Simulation summary

CsLaZnF6 [P312] by DFT-r2SCAN -> formation energy -3.41 eV atom⁻¹
Ag-Ni compound AgNi [P4/mmm] by RPA@PBEsol (remark: doubtful: it includes the strain energy of another functional's geometry) -> formation energy 0.29 eV atom⁻¹